We ran SevenNet-0 (machine-learned potential) on hexagonal ordered Sn0.5Si0.5O2 (P6_3, hexagonal) (remark: doubtful: the cell and its end members may not have kept one structure) and found that its ΔE_mix vs. P6322 SiO2 and P6322 SnO2 is -3.183 meV atom⁻¹.